Computed values

formula	case	theory	remark	greatest force pulling the departing fragment back [eV/Å]	rise of the departing fragment at the greatest force [Å]
amorphous HfO2 with 6.7 OH per nm², then modified (OH replaced by F: 6.7 per nm²)	recoil ejection of HfF from the surface, kick along the outward normal to the group HfF as a whole with ligands that it shared with its neighbours, which has 4 Hf-O, 2 Hf-F and 1 F-Hf bonds to the surface and whose Hf lies 3.49 Å below the highest atom, 1.19 nm² cell at 0 K, one trajectory after a recoil of 25.7 eV, the departing fragment being the kicked atoms with any ligands that hung on them, less any that have broken away	r²SCAN molecular dynamics	a learned potential made the glass	8.61	0.95